Within PBEsol on r2SCAN geometries, solute Si atoms in cubic TiC [Fm-3m] (element-rich limits at μi = μi(pure element) or where a vacancy formation energy reaches zero, other compounds neglected) (remark: the same calculation in r2SCAN missed its lab check) is found to have an equilibrium activation energy of diffusion by C vacancies, from its most stable site (Ti-rich) of 2.09 eV and an equilibrium activation energy of diffusion by C vacancies, from its most stable site (C-rich) of 3.62 eV.